First-principles data

RPBE on rescaled r2SCAN geometries gives the Mn-H pair (Mn on Mo's site and interstitial H) in Mo (space group Im-3m) (108-site supercell) (remark: not checked against measurements; the functionals find different magnetic states; only an order of magnitude, with no vibrational entropy) a common logarithm of the equilibrium pair formation constant at 100 °C (pairs over the product of unbound solutes, each normalised per host atom, at infinite dilution) of 4.2 and a common logarithm of the equilibrium pair formation constant at 400 °C (pairs over the product of unbound solutes, each normalised per host atom, at infinite dilution) of 2.6. RPBE//rev-vdW-DF2 gives C$_2$H$_2$* on TiSi$_2$(131) (C54 phase, Si/Ti termination, cell with a < b < c) (remark: the same calculation in rev-vdW-DF2 missed its lab check on binding energies) a harmonic Gibbs free energy of adsorption at 10 Pa and 200 °C of -0.96 eV, a harmonic Gibbs free energy of adsorption at 10 Pa and 300 °C of -0.69 eV and a harmonic Gibbs free energy of adsorption at 10 Pa and 400 °C of -0.43 eV. DD-PBE0 on HSE06 geometries predicts that La on Hf's site next to Ti on Hf's site in HfZrO4 (space group Pc) (polar orthorhombic phase, Hf and Zr in alternate (001) planes, charge 0, spin 1/2, about C1 symmetry, nucleus: O with 1 Hf at 2.13 Å, 1 Ti at 2.16 Å, 1 O at 2.23 Å and 1 Zr at 2.26 Å, with the most spin) (remark: a lower, rearranged state exists) has a ¹⁷O A$_{iso}$ of -57.4 MHz, a ¹⁷O anisotropic hfi parameter (A∥ − a)/2 of -95.3 MHz, an electric quadrupole interaction constant eQV_zz/h of O-17 of -9.20 MHz and a N↑ − N↓ in the atom's Voronoi cell of 0.606 electrons. HSE06 predicts that a substitutional C impurity at the O site (C$_{O}$) in ferroelectric orthorhombic HfO$_2$ (O sublattice position coordinated by 4 Hf atoms, mean separation 2.18 Å, total spin magnetization 0 μB (charge state +6), 1 μB (charge state +5), metastable state of the +6 defect) (remark: it has rearranged away from the named sites; one charge is never the lowest (negative U); an unsure charge correction; a lower structure may be missing; such barriers missed their lab check, and real ones can be far lower) has a classical hole trapping barrier from configuration-coordinate potential energy curves, defect charge +5 before capture of 0.01 eV and a Marcus hole-capture barrier, q = +5 of 0.00 eV.